Simulation summary

Task: estimate the DFT (r2SCAN) result for orthorhombic tungsten osmium boride (WOsB4) in Pmmn, No. 59.
Answer: heat of formation -0.35 eV per atom

Task: estimate the r²SCAN+U result for Li3Fe5O8 in P21/m.
Answer: bulk modulus B_0 142 GPa

Q: What does r²SCAN+D4 give for hexagonal C6NdSi in P6/mmm, No. 191?
A: The G is 72 GPa and the E-modulus is 183 GPa.

Task: estimate the DFT (r2SCAN) result for tetragonal VRe2 intermetallic in I4/mmm, No. 139 (remark: with spin-orbit coupling).
Answer: formation energy with respect to competing phases 52 meV per atom

Q: What does DFT (r2SCAN) give for tetragonal scandium hafnium carbide (ScHf3C4) in I4/m, No. 87?
A: The heat of formation is -0.92 eV per atom.

Task: estimate the DFT (r2SCAN) result for orthorhombic calcium hafnium germanide (Ca2Hf3Ge4) in Pnma, No. 62.
Answer: bulk modulus B_0 87 GPa

Task: estimate the DFT (r2SCAN) result for the (001) face of orthorhombic tantalum molybdenum oxide (TaMoO4) in Pbcn, No. 60 (remark: on (001), next to Mo, O and Ta).
Answer: ΔE‡_diss(H2*, r²SCAN) 0.60 eV, r2SCAN H2(g) dissociative chemisorption barrier 0.22 eV and E_TS for H2 dissociation in r2SCAN 0.22 eV

Task: estimate the r²SCAN+rVV10 result for orthorhombic CsGe12Sb8Te4Zr12 in Cmmm, No. 65.
Answer: degree of elongation of the equilibrium particle shape 1, Wulff shape flatness 3.96, proportion of the equilibrium particle surface occupied by the dominant facet type 65 %, mean specific surface energy of the Wulff polyhedron 0.64 J/m2, nanoparticle formation energy (size 5 nm) -0.627 eV per atom and Wadell sphericity of the Wulff polyhedron 0.69